Simulation summary

At the PBEsol (partly with r2SCAN force constants) + T-matrix and Boltzmann transport level, Y on Si's site in 3C-SiC (space group F-43m) (charge +1, 2 unpaired electrons, no free-carrier scattering, 1e20 defects/cm³) (remark: the same calculation in r2SCAN missed its lab check on dopants that give free carriers; the defect's scattering is probably a little low; leaves out scattering by the defect's spin or reorientation; may not be converged in the phonon mesh; from a small supercell, whose images affect the defect strongly) shows a 200 K lattice thermal conductivity of 192 W/m·K, a 400 K lattice thermal conductivity of 130 W/m·K and a 600 K lattice thermal conductivity of 98.2 W/m·K.